InGaZnO4 (amorphous, quench rate = 270 K/ps), O atom (bonded to 1 In, 1 Ga and 1 Zn; 3.43 Å from the defect) at an O vacancy holding one H (charge +1; as H on metal; the missing O was bonded to 1 In, 1 Ga and 2 Zn; nearest metals Ga at 1.9 Å, Zn at 2.0 Å, In at 2.1 Å, Zn at 2.6 Å and Ga at 3.5 Å); HSE06 on r2SCAN geometries (remark: such values missed their lab check; a learned potential made the glass); ¹⁷O C_Q: 5.79 MHz